| Compound | Space group | Case | Theory | net magnetic moment μ [μB/atom] |
|---|---|---|---|---|
| TaCo2 | #227 | -0.5% biaxial strain in the (111) plane | DFT-PBEsol | 0.2 |
| CoCuAl | #74 | at 12 GPa | DFT (LDA) | 0.2 |